Formula & System & Method & Remark & Result \\
\hline
NH$_3$ + O → NH$_2$ + OH reaction with all species adsorbed on Ru(0001) & - & harmonic transition-state theory on r²SCAN+rVV10//rev-vdW-DF2 & the same calculation in rev-vdW-DF2 missed its lab check on barriers & log10 of the site-normalized forward rate constant in s⁻¹ at unit coverages, 200 °C 0.3; log10 of the site-normalized forward rate constant in s⁻¹ at unit coverages, 300 °C 2.4; log10 of the site-normalized forward rate constant in s⁻¹ at unit coverages, 400 °C 3.9; log₁₀(k_−1/s⁻¹), reverse step, per site with θ = 1 for each reacting adsorbate, T = 300 °C 7.6 \\
acetylacetonate-loss step Al(C5H7O2)I2* → AlI$_2$* + C5H7O2* on Al$_3$Sc(111) (mixed Al/Sc termination) & acac: acetylacetonate & harmonic transition-state theory on rev-vdW-DF2 & this method missed its lab check on barriers & decadic logarithm of the forward rate coefficient in s⁻¹ at 200 °C 6.4; decadic logarithm of the forward rate coefficient in s⁻¹ at 300 °C 7.7; decadic logarithm of the forward rate coefficient in s⁻¹ at 400 °C 8.7; log₁₀(k_−1/s⁻¹), reverse step, per site with θ = 1 for each reacting adsorbate, T = 300 °C 10.2; log₁₀ of the surface reaction probability per collision from the gas phase at 300 °C 0.0 \\